| Crystal | System | Theory | Remark | Shortest Ti-N distance from the antisite atom [Å] | Shortest Ti-Si distance from the antisite atom [Å] | Shortest Ti-Ti distance from the antisite atom [Å] | Bader charge of the Ti antisite atom [e] | Hirshfeld magnetic moment of the Ti antisite atom [μB] | Voronoi volume of the Ti antisite atom [Å³] |
|---|---|---|---|---|---|---|---|---|---|
| Ti substituting for Si at the metastable form of the coincidence interface of C54 TiSi2(001) with N-terminated wurtzite AlN(000-1) | most stable site, one antisite atom per 0.79 nm², matched at 4:9 surface cells, rotated by 0.1°, AlN strained by 2.5% and 1.9%, with a the shortest axis and c the longest | DFT-r2SCAN | an idealized interface, with no sites tried inside the AlN; the clean interface may be only metastable | 2.03 | 2.47 | 2.72 | 1.19 | 0.48 | 16.6 |